Calculated properties

HSE03 predicts that Ga3Co6NbTa2 (space group Immm) (remark: doubtful: it includes the strain energy of another functional's geometry) has a mixing energy relative to TaCo2Ga and NbCo2Ga in the Fm-3m structure of 0.528 meV per atom.